With HSE06+D3(BJ), we obtain for Cl substituting for Se (site 1 of 3) in monoclinic As2Se3 (space group P21/c) (1 in 24) a calculated largest Eg near the Fermi energy of 0.952 eV and a calculated highest occupied to lowest unoccupied eigenvalue gap of 0.000 eV. Experimentally, undoped As2Se3 (P21/c) has a band gap of 1.8 eV.

Calculations on a Li-for-Zn substitution (Li_Zn) in ordered Cd0.75Zn0.25Se (space group P-43m, no. 215) (1 out of 4) with DFT (r2SCAN) yield a calculated largest Eg near the Fermi energy of 1.351 eV and a calculated highest occupied to lowest unoccupied eigenvalue gap of 0.000 eV.

With hybrid DFT (HSE06), we obtain for a P-for-S substitution (P_S) (6-fold site) in scandium thallium bismuth sulfide (ScTl2BiS4) (space group P2/m, no. 10) (1 out of 16) a calculated largest Eg near the Fermi energy of 0.983 eV and a calculated highest occupied to lowest unoccupied eigenvalue gap of 0.000 eV.

With hybrid DFT (HSE06), we obtain for a P-for-Ge substitution (P_Ge) (site 1 of 3) in SnGe3Si10 (space group Cm, no. 8) (1 out of 6) a calculated largest Eg near the Fermi energy of 0.621 eV and a calculated highest occupied to lowest unoccupied eigenvalue gap of 0.000 eV.